DFT results

When a Cl atom (in AlCl2; bonded to Al; one of 2 alike) of reacted AlMeCl2 (split into AlCl3 (with Cl from the slab, with no bond to the surface) and CH3 (on Si)) on chlorine-passivated Si(100)-2×1 surface with a single Cl on every dimer atom (coverage = 0.85/nm2) is calculated with HSE06 ΔSCF on r2SCAN+rVV10 geometries (remark: its lab check passed, but had no case like this; other products may be lower), the Cl 2p3/2 binding energy (referenced to the vacuum level of the adsorbate-free surface, calibrated to one measured line) is 204.96 eV.
We ran r2SCAN ΔSCF on r2SCAN+rVV10 geometries on a Cl atom (bonded to Hf of the surface; accepting 3 H bonds from O) of reacted HCl (split into Cl (on Hf) and H (on O)) on hydroxylated (-111) facet of m-HfO$_{2}$ bearing 2.3 terminal and 2.3 bridging OH groups plus 2.3 adsorbed H$_{2}$O per nm² (coverage = 0.76/nm2) (remark: its lab check passed, but had no case like this; other products may be lower) and found that its Cl 2p3/2 binding energy (referenced to the vacuum level of the adsorbate-free surface, calibrated to one measured line) is 203.37 eV.
When a Cl atom (bonded to W; Cl-W 2.29 Å) of intact adsorbed WOCl4 on bare α-Al$_{2}$O$_{3}$ (0001) substrate (coverage = 0.73/nm2) is calculated with r2SCAN ΔSCF on r2SCAN+rVV10 geometries (remark: its lab check passed, but had no case like this; partly dissociated, with a bond stretched by over 18%; at best metastable, as a reacted form is lower; a bond of the surface opens; less sure, as electrons probably drifted into a level that the hole pulls down), the Cl 2p3/2 binding energy (referenced to the vacuum level of the adsorbate-free surface, calibrated to one measured line) is 204.42 eV.